1. Bi-doped anatase TiO₂ with 2 Bi substituting for Ti and 1 oxygen vacancy per 8 formula units, minimum-energy configuration among those examined, no residual stress, sp. gr. P-1, anatase parent-cell axes (a ≤ b): PBEsol (remark: the same calculation in r2SCAN+rVV10 missed its lab check; the anatase cell is probably only metastable) soft-mode frequency (E ∥ a) 234 1/cm, soft-mode wavenumber along b 181 1/cm, soft-mode frequency (E ∥ c) 108 1/cm, soft-mode dielectric strength normalised to the sum over all polar phonons (E ∥ a) 0.11, b-axis soft-mode contribution normalized to the b-axis ionic dielectric constant 0.13, soft-mode share of the c-axis lattice permittivity 0.16
2. rutile TiO2 with 1 Sn for Ti in 8 formula units, (110) film at -2% biaxial strain, space group C2/m, the ideal rutile cell's axes a ≤ b: r²SCAN+rVV10 (remark: this method missed its lab check; r2SCAN+rVV10 missed a lab check of how strain shifts anatase's soft mode; undoped rutile TiO2 comes out much too soft) soft-mode frequency (E ∥ a) 71 1/cm, soft-mode wavenumber along b 71 1/cm, soft-mode frequency (E ∥ c) 224 1/cm, soft-mode dielectric strength normalised to the sum over all polar phonons (E ∥ a) 0.14, b-axis soft-mode contribution normalized to the b-axis ionic dielectric constant 0.14, soft-mode share of the c-axis lattice permittivity 0.21
3. periodic (111) heterostructure of alternating SrTiO₃ and CaTiO₃ perovskite layers, 3 cation planes alternating with 1, at zero stress, P1 space group, pseudo-cubic axes ordered a ≤ b ≤ c: r²SCAN+rVV10 (remark: this method missed its lab check; functionals disagree on how polar it is; the cell is polar, so this may be a frozen ferroelectric's response; omits the quantum motion that keeps real SrTiO3 non-polar) soft-mode frequency (E ∥ a) 45 1/cm, soft-mode wavenumber along b 45 1/cm, soft-mode frequency (E ∥ c) 42 1/cm, soft-mode dielectric strength normalised to the sum over all polar phonons (E ∥ a) 0.20, b-axis soft-mode contribution normalized to the b-axis ionic dielectric constant 0.22, soft-mode share of the c-axis lattice permittivity 0.34
4. perovskite compound CaHfO₃, P21/m film in (001) orientation, strained +1% along both in-plane directions, a ≤ b in the pseudocubic basis: LDA (remark: the same calculation in r2SCAN+rVV10 missed its lab check; r2SCAN+rVV10 missed a lab check of how strain shifts anatase's soft mode) soft-mode frequency (E ∥ a) 111 1/cm, soft-mode wavenumber along b 80 1/cm, soft-mode frequency (E ∥ c) 180 1/cm, soft-mode dielectric strength normalised to the sum over all polar phonons (E ∥ a) 0.11, b-axis soft-mode contribution normalized to the b-axis ionic dielectric constant 0.28, soft-mode share of the c-axis lattice permittivity 0.17